Simulation summary

With DFT-LDA, we obtain for dry ice (carbon dioxide) (+3% uniaxial strain along [110], other dimensions held) a hole mass (harmonic mean over directions) of 5.385 m_e.